Calculated properties

DFT-PBEsol run on B₂In₅Sb₇ (space group I4̄m2, no. 119) finished: density of states within about 0.4 eV of the Fermi level = 0.171 states/eV per atom
DFT-r2SCAN run on As₂MgPbSn (space group Cm, no. 8) finished: density of states within about 0.4 eV of the Fermi level = 0.217 states/eV per atom, highest zone-centre vibration of the computed cell = 204.5 cm⁻¹, energy of mixing from MgSn2As2 and MgPb2As2 in the R-3m structure = 3.484 meV/atom
HSE03 run on D022 VAl3 (space group I4/mmm) finished: density of states within about 0.4 eV of the Fermi level = 0.195 states/eV per atom
DFT-HSE06 run on HfP₃Y₂ (space group I4/mmm, no. 139) finished: density of states within about 0.4 eV of the Fermi level = 0.214 states/eV per atom, highest zone-centre vibration of the computed cell = 341.2 cm⁻¹
DFT-PBEsol run on ordered Ta₀.₂₅Nb₁.₇₅Pt (space group I4mm, no. 107) finished: density of states within about 0.4 eV of the Fermi level = 0.811 states/eV per atom, shear modulus (Hill average) = 65.79 GPa, Young's modulus (Hill average) = 179.3 GPa, highest zone-centre vibration of the computed cell = 236.8 cm⁻¹, energy of mixing from Nb2Pt and Ta2Pt in the P4/nmm structure = 4.446 meV/atom, Poisson's ratio (Hill average) = 0.363
DFT-PBEsol run on Ag₅BrF₄ (space group I4/m, no. 87) finished: density of states within about 0.4 eV of the Fermi level = 0.274 states/eV per atom, elastic constant C11 = 91.60 GPa, elastic constant C12 = 82.89 GPa, elastic constant C13 = 38.36 GPa, elastic constant C33 = 84.00 GPa, elastic constant C44 = -12.57 GPa
OFR2 run on Al₃Co₂Ti (space group P4/mmm, no. 123) finished: density of states within about 0.4 eV of the Fermi level = 0.580 states/eV per atom
rMS-RPBEl run on Al₄Ga₂GeLa₄Sn (space group Imm2, no. 44) finished: density of states within about 0.4 eV of the Fermi level = 0.457 states/eV per atom
DFT-r2SCAN run on ordered ScAl₀.₇₅Ga₀.₂₅ (space group Cm, no. 8) finished: density of states within about 0.4 eV of the Fermi level = 0.858 states/eV per atom, highest zone-centre vibration of the computed cell = 356.9 cm⁻¹
DFT (LDA) run on SiTe₈V₄ (space group F4̄3m, no. 216) (remark: doubtful: the run may have ended in a false, metastable or unconverged electronic or spin state) finished: density of states within about 0.4 eV of the Fermi level = 0.710 states/eV per atom, spin polarisation near the Fermi level = 1.15 %, largest spin moment on one atom = 0.764 μB
DFT-HSE06 run on AsMn₃Sn (space group P4̄m2, no. 115) finished: density of states within about 0.4 eV of the Fermi level = 0.345 states/eV per atom, largest spin moment on one atom = 4.555 μB
HISS run on CrSe₂ (space group Pa3̄, no. 205), on the lattice of CrS2 finished: density of states within about 0.4 eV of the Fermi level = 0.087 states/eV per atom, spin polarisation near the Fermi level = 20.59 %, largest spin moment on one atom = 2.764 μB